DFT-r2SCAN run on K3SmGa3B12S12I (#182) finished: E_f = -0.94 eV/atom